* Sr₆Pt (space group Pnma, No. 62): r2SCAN formation enthalpy -0.35 eV/atom
* KInSe₂ (space group I4/mcm, No. 140): r2SCAN+rVV10 ρ 4.65 g/cc, decomposition energy (negative if stable) -85 meV atom⁻¹, cohesive energy (E_coh) 3.35 eV/atom
* Ti3SnO8 (space group P2), (10-1) surface: band alignment in G0W0 (on r2SCAN's bands) IP (G0W0, most stable surface) 9.47 eV, G0W0 electron affinity of the most stable surface 5.28 eV
* CuPtAsS₂ (space group Cmc2₁, No. 36), (010) face: the study of adsorption in HSE06+D4 (starting from r2SCAN's structures) (remark: at this coverage) H adsorption energy (HSE06+D4) 0.56 eV, difference in adsorption energies ΔE_ads(H) − ΔE_ads(S) from D4-corrected HSE06 -0.06 eV
* PdTe (space group P4₂/m, No. 84), (101) face: r2SCAN surface formation energy 0.51 J/m²
* GaSbO2 (space group P63/mmc): r2SCAN volume per atom 13.6 Å³ per atom
* Zr4PS5 (space group C2/m): r2SCAN elastic shear modulus 47 GPa, Young's modulus 117 GPa
* Rb₄CdCl₆ (space group R3̄c, No. 167): r2SCAN+rVV10 ρ 3.26 g/cc, decomposition energy (negative if stable) -16 meV atom⁻¹, cohesive energy (E_coh) 3.23 eV/atom
* thortveitite-type Ca₂As₂O₇ (space group C2/m, No. 12): r2SCAN calculated energy band gap 4.38 eV
* CuAu-ordered In₀.₅Ga₀.₅Sb, start: HSE06: G0W0@HSE06 minimum direct G0W0 band gap (HSE06 starting point) 0.49 eV, minimum direct gap minus fundamental gap (G0W0 on HSE06) 0.00 eV [experiment: In0.5Ga0.5Sb (alloy, F-43m): band gap 0.43 eV]
* BaCdAl₄O₈ (space group P3̄1m, No. 162): HSE06 magnetic moment per atom 0.00 μB/atom
* CuTi₅Nb₁₈O₃₆ (space group P1, No. 1): r2SCAN+U (remark: the magnetic order is undecided) maximum local magnetic moment 0.20 μB, Js 0.02 T, spin polarization ratio at the Fermi energy (absolute value) 26 %, energy of the lowest non-ferromagnetic order relative to the ferromagnetic state 0.0 meV per magnetic atom